Q: What does r²SCAN give for monoclinic Cu2CdSnS2Te2 (space group #5)?
A: The formation energy is -0.4 eV/atom.

Task: estimate the r²SCAN result for Ta6WPt (space group I4/mmm).
Answer: formation energy -0.2 eV/atom

Q: What does SOGGA give for tetragonal zirconium nickel copper silicide ZrNiCuSi2 (space group #119)?
A: The formation energy is -0.8 eV/atom.

Q: What does PET-MAD-S 1.6 (machine-learned potential) give for cubic rubidium magnesium zinc fluoride Rb2MgZnF6 (space group #225)?
A: The formation energy is -3.2 eV/atom.

Q: What does PBEsol give for Cd3Hg3S2Se4 (space group P-3m1)?
A: The formation energy is -0.3 eV/atom.

Q: What does r²SCAN-L give for trigonal hafnium niobium molybdenum nitride HfNb2Mo3N6 (space group #149)?
A: The formation energy is -0.9 eV/atom.

Q: What does r²SCAN+SOC give for tetragonal intermetallic BaPdZn3 (space group #107)?
A: The formation energy is -0.4 eV/atom.

Task: estimate the HSE06+D3(BJ) result for trigonal Ti3S5Se (space group #156).
Answer: formation energy -1.4 eV/atom

Q: What does LDA give for trigonal cobalt aluminum silicide Co2Al2Si (space group #164)?
A: The formation energy is -0.6 eV/atom.

Q: What does RPA@r²SCAN give for monoclinic magnesium zinc oxide Mg3ZnO4 (space group #12)?
A: The formation energy is -2.7 eV/atom.

Measurements on PdAl (phase not stated) find a formation enthalpy of -180 kJ/mol.
Task: estimate the PBEsol result for B2 PdAl (space group #221).
Answer: formation energy -0.9 eV/atom

Q: What does N12 give for trigonal intermetallic Cu2In3 (space group #164)?
A: The formation energy is 0.1 eV/atom.

Task: estimate the HSE06 result for hexagonal intermetallic Ba2CuZnAl2 (space group #187) (remark: doubtful: it includes the strain energy of another functional's geometry).
Answer: formation energy -0.1 eV/atom

Task: estimate the PBEsol result for ZnAl2SnN4 (space group I-4).
Answer: formation energy -0.8 eV/atom

Q: What does TM give for rhombohedral Au3TaSSe3 (space group #160) (remark: doubtful: it includes the strain energy of another functional's geometry)?
A: The formation energy is -0.2 eV/atom.

Task: estimate the SevenNet-0+D3(BJ) (machine-learned potential) result for monoclinic MgZn3S2Se2 (space group #6).
Answer: formation energy -0.9 eV/atom

Task: estimate the r²SCAN result for monoclinic Ca4PBiCl2 (space group #10).
Answer: formation energy -1.7 eV/atom

Task: estimate the r²SCAN+rVV10 result for hexagonal intermetallic ZrNiZnAl (space group #187).
Answer: formation energy -0.5 eV/atom

Task: estimate the LAK result for tetragonal CaPt2SiGe (space group #107).
Answer: formation energy -0.8 eV/atom

Task: estimate the OFR2 result for hexagonal zirconium vanadium boride ZrVB4 (space group #191).
Answer: formation energy -0.8 eV/atom

Q: What does PBEsol give for monoclinic Fr2MnCdBrCl5 (space group #8)?
A: The formation energy is -1.5 eV/atom.

Q: What does PET-MAD-S 1.6 (machine-learned potential) give for CaZnGe (space group P63/mmc)?
A: The formation energy is -0.6 eV/atom.

Q: What does HSE06 give for tetragonal niobium nickel germanide NbNiGe (space group #139)?
A: The formation energy is -0.5 eV/atom.

Q: What does rSCAN give for hexagonal intermetallic TiCu2 (space group #191)?
A: The formation energy is -0.1 eV/atom.